Calculated properties

We ran DFT-HSE06 on CsRb2ZnF6 [P21/c] and found that its computed direct band gap is 0.93 eV.

When tetragonal Cs3F2H [I4/mmm] is calculated with DFT-HSE06, the computed direct band gap is 4.01 eV and the computed Eg (with SOC) is 4.01 eV.

When rhombohedral Ac6O12Pu [R-3] is calculated with DFT-HSE06, the computed direct band gap is 2.70 eV.

When tetragonal Ag2BaSSe [I4cm] is calculated with DFT-HSE06, the computed direct band gap is 1.72 eV and the computed Eg (with SOC) is 1.67 eV.